DFT results

According to r2SCAN, copper atom in place of aluminum at the Σ5 [001](310) symmetric tilt grain boundary in L12 Al3Sc (segregation site: most compressed Al, boundary area per solute atom = 1.06 nm²) (remark: not checked against measurements) has an impurity segregation energy with respect to a substitutional lattice site in bulk Al3Sc (negative if bound) of -0.35 eV.